Simulation summary

formula & space group & system & theory & result \\
\hline
Ca2Ni4AgSb3 & P-4m2 & - & HSE & calculated VBM–CBM gap 0.00 eV \\
Pb3SiC6 & R3m & - & BEEF-vdW & density of electronic states g(E) within roughly 0.2 eV on either side of the Fermi level 0.290 states/eV per atom \\
ZrNbO$_{4}$ & I-4m2, tetragonal & - & SevenNet-l3i5 (machine-learned potential) & K$_{0}$ 169 GPa \\
C9H9ClO3 & P21 & at 2 GPa & r²SCAN+D3(BJ) & min. optical phonon freq. at Γ (imag. as negative) 48.29 cm^-1 \\